DFT results

Within r²SCAN, the (010) surface of NaNO2 [Imm2, no. 44] (13.6 Å film) is found to have an average nearest-neighbor distance of 1.540 Å, a separation of the film's two opposite outermost atomic planes of 12.89 Å and a separation of the closest pair of atoms of 1.242 Å. The (100) surface of epsilon-Ag3Sn [Pmmn] (12.2 Å film) was studied in PBE, where its average nearest-neighbor distance equals 2.989 Å, its separation of the film's two opposite outermost atomic planes equals 9.986 Å and its separation of the closest pair of atoms equals 2.969 Å. The (010) surface of Ta2AsP [Imm2] (5.1 Å film) was studied in PBE, where its average nearest-neighbor distance equals 2.504 Å, its separation of the film's two opposite outermost atomic planes equals 3.685 Å and its separation of the closest pair of atoms equals 2.443 Å. Within rev-vdW-DF2, a nanosheet of CrSiTe3 [R-3, no. 148] (2 layers) is found to have an average nearest-neighbor distance of 2.538 Å, a thickness t measured between outermost atomic centres of 10.29 Å and a mean interlayer d-spacing of 6.845 Å. Within PBEsol, the (110) surface of VNiSi [F-43m, no. 216] (7.7 Å film) is found to have an average nearest-neighbor distance of 2.294 Å, a separation of the film's two opposite outermost atomic planes of 5.900 Å and a separation of the closest pair of atoms of 2.249 Å. A nanosheet of SbGaSe2Te [Cm, no. 8] (2 layers) was studied in PBE+D3(BJ), where its average nearest-neighbor distance equals 2.712 Å, its thickness t measured between outermost atomic centres equals 15.94 Å and its mean interlayer d-spacing equals 9.354 Å. A nanosheet of Ge4H (with F for the outermost H) was studied in PBE, where its average nearest-neighbor distance equals 2.196 Å, its thickness t measured between outermost atomic centres equals 14.17 Å and its nearest-neighbor distance between a substituted site and the rest of the film equals 1.765 Å. Within PBE, the (110) surface of rock-salt PbSe [Fm-3m, no. 225] (8.8 Å film) is found to have an average nearest-neighbor distance of 2.881 Å, a separation of the film's two opposite outermost atomic planes of 6.472 Å and a separation of the closest pair of atoms of 2.875 Å. The (11-20) surface of AlB2P2As [P3m1, no. 156] (7.0 Å film) was studied in PBE, where its average nearest-neighbor distance equals 2.021 Å, its separation of the film's two opposite outermost atomic planes equals 6.271 Å and its separation of the closest pair of atoms equals 1.914 Å. Within PBE+D3(BJ), a nanosheet of V2CO2 [I-4m2, no. 119] (2 layers) is found to have an average nearest-neighbor distance of 1.818 Å, a thickness t measured between outermost atomic centres of 10.52 Å and a mean interlayer d-spacing of 6.316 Å. The (0001) surface of GaP [R-3m, no. 166] (12.9 Å film) was studied in PBE, where its average nearest-neighbor distance equals 2.343 Å, its separation of the film's two opposite outermost atomic planes equals 10.48 Å and its separation of the closest pair of atoms equals 2.291 Å. Within PBEsol, the (001) surface of C54 TiSi2 [Fddd, no. 70] (6.4 Å film) is found to have an average nearest-neighbor distance of 2.537 Å, a separation of the film's two opposite outermost atomic planes of 4.316 Å and a separation of the closest pair of atoms of 2.519 Å. Within PBEsol, the (001) surface of B20 NiSi [P2_13, no. 198] (4.5 Å film) is found to have an average nearest-neighbor distance of 2.270 Å, a separation of the film's two opposite outermost atomic planes of 2.817 Å and a separation of the closest pair of atoms of 2.252 Å. Within PBEsol, the (10-10) surface of ZrTi2N3 [P-3m1] (5.3 Å film) is found to have an average nearest-neighbor distance of 1.943 Å, a separation of the film's two opposite outermost atomic planes of 4.147 Å and a separation of the closest pair of atoms of 1.904 Å. Within PBE, the (10-10) surface of K2TiF6 [P-3m1, no. 164] (20.2 Å film) is found to have an average nearest-neighbor distance of 2.103 Å, a separation of the film's two opposite outermost atomic planes of 18.41 Å and a separation of the closest pair of atoms of 1.871 Å. Within PBE, the (001) surface of PdNiGe [P4/nmm] (18.9 Å film) is found to have an average nearest-neighbor distance of 2.440 Å, a separation of the film's two opposite outermost atomic planes of 16.75 Å and a separation of the closest pair of atoms of 2.384 Å.